According to MACE-MPA-0 (machine-learned potential), MgCd₃O₄ in Pmmm has a volume of 12.7 A^3/atom.